{"compound": "SrPbTi2O6", "space_group": "Fm-3m", "method": "revTPSS", "remark": "doubtful: it includes the strain energy of another functional's geometry", "enthalpy of mixing ΔH_mix from the Pm-3m end members SrTiO3 and PbTiO3 [meV per atom]": -0.829}